Simulation summary

The band of the N-C stretch of CH2 bonded to C and N (mixed with the C-C stretch of CH3 bonded to C; the lower in wavenumber of 2 such; 2 modes per cell) at the reacting site after the step Hf(NEtMe)4 → Hf(NEtMe)3* + NEtMe* on bare Si(100), with buckled dimers (p(2×2)) (1.2 nm² cell) was studied in rev-vdW-DF2 (remark: not checked against measurements; the product may have lower forms), where its infrared intensity I⊥ (per cell, field perpendicular to the surface plane) equals 5.0 km/mol.
Within BEEF-vdW on rescaled rev-vdW-DF2 geometries, subsurface interstitial B under the Al-terminated Al3Ti(110) surface (1.4 B atoms/nm², most stable site up to 2.15 Å deep) (remark: the same calculation in rev-vdW-DF2 missed its lab check on pure metals) is found to have an absorption energy of B relative to BH3(g) − 3/2 H2(g) (negative = exothermic) of -0.28 eV and an energy relative to the adsorbed state B* of -0.73 eV.